Computed values

## trigonal Cs2PtF6 (cesium platinum fluoride) (No. 164)
optB88-vdW results
volume: 18.4 Å³/atom